Computed values

the Boltzmann equation for a metal (r²SCAN, scaled by Ziman's formula, with PBEsol's spin-orbit correction) run on Ta₄NiGa (I422, #97), spin-orbit: if heavy finished: Ziman resistivity ρ_e-ph at T = 77 K (r²SCAN plus SOC correction, if any) = 12.48 μΩ cm
r2SCAN meta-GGA run on Bi₂MnScO₆ (C2/c, #15) finished: density = 7.83 g/cm³, energy above the convex hull of competing phases = 42 meV/atom, cohesive energy (E_coh) = 4.99 eV per atom
anisotropic Eliashberg theory in r²SCAN run on Zr₄BN₃ (R3̄m, #166), spin-orbit: if heavy finished: T_c (anisotropic Eliashberg, r2SCAN, any SOC correction included) = 11.5 K
r²SCAN+DMFT at 600 K with no U on the anions run on Na₂Ni₃O₅ (C2/m, #12), double counting: following, bands: r2scan, kelvin: 600, wavelength: 633 finished: paramagnetic band gap in the DMFT optical calculation = 0.0 eV, DMFT reflectance at 633 nm = 19 %, optical absorption coefficient α at λ = 633 nm (DMFT) = 18.7 per μm, ∫σ_DMFT(ω)dω/∫σ_band(ω)dω for ħω below 0.5 eV = 39 %, α_sol (flat metal surface, DMFT) = 74 %, visible light transmittance of a 10 nm metal film (DMFT) = 68 %
r²SCAN+U run on CaFeTeO₆ (P312, #149) finished: bulk elastic modulus = 106 GPa
HSE06, on the structure from r²SCAN+rVV10, of the electrons alone, at long wavelengths run on Cs₂Pd₃S₄ (Fmmm, #69) finished: optical birefringence from the HSE06 hybrid functional = 0.487, refractive index n (HSE06) = 2.368
HSE06 hybrid DFT run on MgCr2V2S8 (Imm2) finished: calculated smallest valence-to-conduction band separation at the same k-point = 1.54 eV
r²SCAN+rVV10 run on Nb₃Mo₂ (I4/mmm, #139) finished: E_f = -0.12 eV per atom